DFT results

Calculations on ordered Pb₂ZnS₁.₅Se₁.₅ (space group C2/m, No. 12) with SevenNet-l3i5 (machine-learned potential) (remark: without LO-TO splitting) yield a maximum zone-center phonon frequency (no LO-TO splitting) of 237 cm-1.

With PET-OMat-S (machine-learned potential), we obtain for MnCoN₂ (space group I4̄2d, No. 122) (remark: without LO-TO splitting) a maximum zone-center phonon frequency (no LO-TO splitting) of 605 cm-1.

With DFT-PBEsol, we obtain for Li2CAs2 (space group I4/mmm) (remark: without LO-TO splitting) a maximum zone-center phonon frequency (no LO-TO splitting) of 1047 cm-1.

Calculations on MgZr₃N (space group Pm3̄m, No. 221) with MACE-MPA-0 (machine-learned potential) (remark: without LO-TO splitting) yield a maximum zone-center phonon frequency (no LO-TO splitting) of 405 cm-1.